{"formula": "CaF2 (311) surface", "sg": "Fm-3m, No. 225", "case": "film thickness 9.8 Å", "xc": "r2SCAN meta-GGA", "surface energy [J/m2]": 1.08, "expt.": "CaF2 (Fm-3m): surface energy 0.45 J/m² (298 K)"}